Calculated properties

At the rev-vdW-DF2 level, the reaction Ti(C2H5)CpCl2* → TiCpCl2* + C2H5* on Al-terminated γ-TiAl(110) (remark: the program warned about an electronic state; the barrier may be far too high, as the path may not begin at the reactant's lowest pose) shows a Ti-C distance in the transition state (breaking bond) of 3.27 Å, a magnitude of the transition state's imaginary frequency (rigid slab) of 158 cm-1, a net Bader charge on the adsorbate in the transition state of -0.70 e and a zero-point correction to the forward barrier of 0.00 eV.